Simulation summary

compound	theory	remark	formation energy relative to CH4(g), NH3(g), SiH4(g) and H2(g) [eV]
SiN(C(CH3)(NCH3))(CH3) on Ru(0001)	r2SCAN+rVV10//rev-vdW-DF2	the same calculation in rev-vdW-DF2 missed its lab check	1.79